We ran N12 on alpha-C2Y (-1% uniaxial strain along [110]) and found that its mean density of states in a window of roughly ±0.2 eV centred on E_F is 0.256 states/eV per atom, its ⟨v_F⟩ is 9.234 10⁵ m/s, its elastic strain energy is 1.233 meV atom⁻¹ and its longitudinal stress in uniaxial tension (+) or compression (−) is -2.155 GPa.

When AuBaGa2Zn [No. 44] (on the lattice of BaMgAuGa2) is calculated with DFT-PBEsol, the mean density of states in a window of roughly ±0.2 eV centred on E_F is 0.493 states/eV per atom, the intraband plasma frequency ω_p (isotropic average) is 4.667 eV and the directionally averaged resistivity–mean free path product is 15.22 10⁻¹⁶ Ω m².